First-principles data

Ti2Mn3Te4 (Cm)
functional: MACE-MPA-0 (machine-learned potential)
formation energy from the elements: -0.38 eV/atom